## MgGeI4 in No. 11
r2SCAN+rVV10 results
hole effective mass in the heaviest direction: 7.07 mₑ
energy separation between the highest and second-highest valence bands at the VBM k-point: 0.32 eV
minimum CB to CB+1 separation ΔE_min around the CBM: 0.04 eV
minimum splitting between the top two valence bands near the VBM: 0.09 eV
electron effective mass along the lightest in-plane direction: 0.24 mₑ
in-plane electron effective mass anisotropy ratio (max/min): 7.9